| Crystal | Space group | System | Functional | Result |
|---|---|---|---|---|
| monoclinic Al₅IrTa₂ | C2/m | +2.4% axial strain in the [010] direction | r2SCAN+SOC | density of states within about 0.2 eV of the Fermi level 0.493 states/eV per atom |
| Ta5W4Mo | P4/mmm | - | HISS | density of states within about 0.2 eV of the Fermi level 0.622 states/eV per atom |
| trigonal Se₂SnTe₂Zr | P-3m1 | lattice parameters set to ZrPtSe₂Te₂ values | optB88-vdW | density of states within about 0.2 eV of the Fermi level 0.316 states/eV per atom |
| 2H-niobium disulfide | - | +2.25% equibiaxial strain in (0001) | DFT-r2SCAN | density of states within about 0.2 eV of the Fermi level 0.985 states/eV per atom |
| tetragonal As₂Ba₂OPb₂ | I4/mmm | lattice parameters set to Ba₂Ca₂As₂O values | DFT (LDA) | density of states within about 0.2 eV of the Fermi level 0.110 states/eV per atom |
| hexagonal AgAl₃ | P6₃/mmc | - | HLE17 | density of states within about 0.2 eV of the Fermi level 0.424 states/eV per atom |
| tetragonal Al₈Cu | I4/mmm | +1% equibiaxial strain in (001) | DFT (LDA) | density of states within about 0.2 eV of the Fermi level 0.337 states/eV per atom |
| tetragonal Cs₃FO₄ | I4/mmm | at a pressure of 4 GPa | DFT-r2SCAN | density of states within about 0.2 eV of the Fermi level 1.223 states/eV per atom |
| Ta2Zn3Al3 | Pmmm | - | revTPSS | density of states within about 0.2 eV of the Fermi level 0.328 states/eV per atom |
| tetragonal CoSi₂TiY₂ | P-4m2 | - | vdW-DF-cx | density of states within about 0.2 eV of the Fermi level 1.001 states/eV per atom; spin polarisation near the Fermi level 9.13 %; largest spin moment on one atom 0.296 μB |
| K2NbCl2Br4 | C2/m | at 0.5 GPa | DFT-PBEsol | density of states within about 0.2 eV of the Fermi level 0.957 states/eV per atom |
| tetragonal Ta₅V₄ | I4/mmm | lattice parameters set to V₄W₅ values | DFT-PBEsol | density of states within about 0.2 eV of the Fermi level 1.292 states/eV per atom |
| cubic Co₄NbPt | F-43m | - | DFT-HSE06 | density of states within about 0.2 eV of the Fermi level 0.297 states/eV per atom; spin polarisation near the Fermi level -33.13 %; largest spin moment on one atom 2.058 μB |
| tetragonal Mo₂N (dimolybdenum nitride) | P4₂/mnm | - | r2SCAN-L | density of states within about 0.2 eV of the Fermi level 0.745 states/eV per atom |
| Cs2CuNiCl6 | P-3m1 | on the lattice of Rb2CuNiCl6 | r2SCAN+rVV10 | density of states within about 0.2 eV of the Fermi level 0.488 states/eV per atom; spin polarisation near the Fermi level -99.99 %; largest spin moment on one atom 1.574 μB |
| TaPd | P4/nmm | - | DFT-r2SCAN | density of states within about 0.2 eV of the Fermi level 0.501 states/eV per atom; mean Fermi velocity 4.790 10⁵ m/s |